Calculated properties

ZnN6 (C2, No. 5) (+3% uniaxial strain along [100], other dimensions held) was studied in r2SCAN, where its total (electronic + ionic) dielectric constant equals 5. MoCs2O2S2 (C2/c, No. 15) (-3.6% biaxial strain in the (001) plane, other dimensions held) was studied in PBEsol, where its total (electronic + ionic) dielectric constant equals 6. Cd2La4SrBaO10 (I422, No. 97) (on the lattice of BaSrLa4Zn2O10) was studied in r²SCAN+D3(BJ)-ATM, where its total (electronic + ionic) dielectric constant equals 89. Within LDA, Sr2SeH2 (I4/mmm, No. 139) is found to have a total (electronic + ionic) dielectric constant of 12. Sc2SiGeO7 (Cm) (-1.5% biaxial strain in the (001) plane) was studied in r2SCAN, where its total (electronic + ionic) dielectric constant equals 11. Within r2SCAN, NbLiO2 (P63/mmc, No. 194) is found to have a total (electronic + ionic) dielectric constant of 15. Within r2SCAN, MgBa2S2Br2 (I4/mmm, No. 139) (-2% biaxial strain in the (100) plane) is found to have a total (electronic + ionic) dielectric constant of 12. Zn5Mg3S5Se3 (P3m1, No. 156) was studied in PBEsol, where its total (electronic + ionic) dielectric constant equals 9. Within PBEsol, Li2SnN2 (P-3m1) is found to have a total (electronic + ionic) dielectric constant of 17. Within PBEsol, Mg4ZnO5 (R-3m) is found to have a total (electronic + ionic) dielectric constant of 13. Be2PN3 (Cmc21, No. 36) (at 10 GPa) was studied in PBEsol, where its total (electronic + ionic) dielectric constant equals 9. InAuS2 (R-3m, No. 166) was studied in PBEsol (remark: doubtful), where its total (electronic + ionic) dielectric constant equals 12. Within LDA, Sr2AsCl (R-3m, No. 166) (remark: doubtful) is found to have a total (electronic + ionic) dielectric constant of 14. Lu2YK3Te6 (C2/m, No. 12) was studied in PBEsol, where its total (electronic + ionic) dielectric constant equals 13. Ir2SbAsSe2 (P21, No. 4) (-2.25% uniaxial strain along [001]) was studied in r2SCAN, where its total (electronic + ionic) dielectric constant equals 20. Within PBEsol, AlGaN2 (Cm, No. 8) (+1.5% uniaxial strain along [100]) is found to have a total (electronic + ionic) dielectric constant of 10. Within r2SCAN, Pt3PdTi4Ge4 (P-43m, No. 215) (remark: doubtful) is found to have a total (electronic + ionic) dielectric constant of 23. In2LaRbCl6 (R3, No. 146) (+1.6% biaxial strain in the (10-10) plane, other dimensions held) was studied in PBEsol, where its total (electronic + ionic) dielectric constant equals 13. chalcopyrite CuBSe2 was studied in PBEsol, where its total (electronic + ionic) dielectric constant equals 11. When TiZnO3 (R-3) is measured, the static permittivity is 19 (ceramic, at 10 GHz). LN-type TiZnO3 was studied in r2SCAN, where its total (electronic + ionic) dielectric constant equals 34. Rb2CsSbF6 (R3, No. 146) was studied in PBEsol, where its total (electronic + ionic) dielectric constant equals 8. Within PBEsol, CaSrNI (P-3m1, No. 164) is found to have a total (electronic + ionic) dielectric constant of 16. GaCuC4N4 (P-43m, No. 215) (-0.75% uniaxial strain along [111]) was studied in r2SCAN, where its total (electronic + ionic) dielectric constant equals 3. wurtzite-derived ZnSiN2 (+1% biaxial strain in the (001) plane, other dimensions held) was studied in r²SCAN+D3(BJ), where its total (electronic + ionic) dielectric constant equals 10. Within PBEsol, HgLi2Se2 (I4/mmm, No. 139) (remark: doubtful) is found to have a total (electronic + ionic) dielectric constant of 11. La4S2TeSeH4 (C2/m, No. 12) (+2.4% biaxial strain in the (001) plane, other dimensions held) was studied in r2SCAN, where its total (electronic + ionic) dielectric constant equals 17. Within r2SCAN, InScSrO4 (Cmc21, No. 36) is found to have a total (electronic + ionic) dielectric constant of 19. Within r2SCAN, YLa3O6 (Cm, No. 8) is found to have a total (electronic + ionic) dielectric constant of 25. Nb2HfO7 (Pa-3, No. 205) (on the lattice of HfV2O7) was studied in r2SCAN, where its total (electronic + ionic) dielectric constant equals 11. OsKCsO4 (I-4, No. 82) (on the lattice of CsRbOsO4) was studied in PBEsol, where its total (electronic + ionic) dielectric constant equals 6. SnMgPAs (Cc, No. 9) was studied in PBEsol (remark: doubtful), where its total (electronic + ionic) dielectric constant equals 13. ZnAl4As4S (R3m) (+1.6% biaxial strain in the (0001) plane) was studied in PBEsol (remark: doubtful), where its total (electronic + ionic) dielectric constant equals 12.